Computed values

Q: What does PBE electron-phonon scattering with PBE bands corrected to HSE06, in an energy-diffusion equation give for a 32 µm, 2×10¹⁵ cm⁻³ doped 3C-GaN drift region?
A: The electron drift velocity vn at electrical breakdown is 1.19 10⁷ cm/s.